Calculated properties

Compound  Method  Remark  Static dielectric constant
amorphous Ti66Hf14Ta14Zr6 oxide  r2SCAN  a learned potential made the glass  28.0
amorphous Sc-doped ZrO2 (19 cation % Sc)  r2SCAN  a learned potential made the glass  23.3
a-ITZO (In:Sn:Zn = 54:30:16)  r2SCAN  a learned potential made the glass  15.5
a-In-Zn-Hf-Sn-O (cation ratio In:Zn:Hf:Sn = 46:30:18:6)  r2SCAN  a learned potential made the glass  15.4
amorphous germanium-tellurium-selenium (36 at.% Ge, 42 at.% Te and 22 at.% Se)  r2SCAN  a learned potential made the glass  17.2
amorphous Si84P9B7 oxide  r2SCAN  a learned potential made the glass  3.86
a-Hf-Si-La-O (cation ratio Hf:Si:La = 50:41:9)  r2SCAN  a learned potential made the glass  11.6
amorphous germanium-arsenic-selenium (5 at.% Ge, 23 at.% As and 72 at.% Se)  r2SCAN  a learned potential made the glass  9.39